First-principles data

Compound & System & Functional & Remark & Result \\
\hline
the reaction cyclo[C(CHCH)CHCHCHCH]* → cyclo[C(CHC)CHCHCHCH]* + H* on Al-terminated Ni2Al3(10-11) & - & optB88-vdW//rev-vdW-DF2 & not checked against measurements & reaction energy with each species adsorbed separately -0.25 eV \\
silver substituting for Cu at the (211) twin boundary in θ-CuAl2 & segregant areal density 1.36 nm^-2 & PBEsol + Landauer transport & the same calculation in r2SCAN missed its lab check on pure metals' clean boundaries; may include another fault beside the boundary; may not be converged & solute contribution to the specific grain boundary resistance 0.004 fΩ m²; RA product 0.870 fΩ m²; R̄ 46.2 %; areal Landauer conductance 0.5307 ×10¹⁵ S/m² \\
zinc blende InAs & Nb-for-In substitution (NbIn), q = +1, 1 unpaired spin, defect density 1e20 cm⁻³, RTA at 300 K without phonon-carrier scattering & r2SCAN + T-matrix and Boltzmann transport & this method missed its lab check on dopants that give free carriers; the defect's scattering is probably a little low; leaves out scattering by the defect's spin or reorientation; the host's gap nearly or wholly closes in this functional; sensitive to a small gap between the defect's levels & frequency below which phonons carry 50% of the heat 0.96 THz; MFP at the 50% point of the phonon thermal conductivity accumulation function 310 nm \\
gas-phase ligand exchange via proton transfer SnCl4 + CH3C(O)OH → Sn(CH3C(O)O)Cl3 + HCl & - & CCSD(T)//ωB97X-D3(BJ) & the same calculation in ωB97M-V missed its lab check on activation energies; its basis overbinds saddles with such heavy atoms, so the barrier is probably too low & enthalpy of activation at 298 K (singlet pathway, from separated reactants) 37.1 kJ/mol \\